Computed values

Crystal  System  Theory  Remark  Result
the reaction RuOF4* + AlH2* → RuOF3* + AlH2F* on Ru(0001)  -  r²SCAN+rVV10//rev-vdW-DF2  this method puts whole depositions too far uphill  ΔE_r (each adsorbed species calculated separately) -2.34 eV
CH3C* dissociation into CH3* and C* on Rh(111)  -  RPBE//rev-vdW-DF2  not checked against measurements  ΔE_r (each adsorbed species calculated separately) 1.18 eV
surface dissociation step H2(ad) → 2 H(ad) on molybdenum(110) with a pre-existing hydrogen coverage of 8.0 atoms per nm²  slab area 1.12 × 10⁻¹⁴ cm² per cell  optB88-vdW//rev-vdW-DF2  not checked against measurements; it may split as it lands  ΔE_r (each adsorbed species calculated separately) -0.96 eV
densified amorphous SiO2  reaction Si-O + HF → Si-F + H-O of one molecule with one Si-O bond, at one 1.62 Å bond picked as typical, with the attacked Si bonded to 4 O, and the leaving O to 2 Si at an angle of 139° to the bond  rev-vdW-DF2 on r²SCAN+rVV10 geometries  the same calculation in r2SCAN+rVV10 missed its lab check on reaction energies; the glass is a bond-switching model; the attacked bond doesn't fully break  energy of reaction from the separated gas molecule and glass, negative when energetically favored 0.64 eV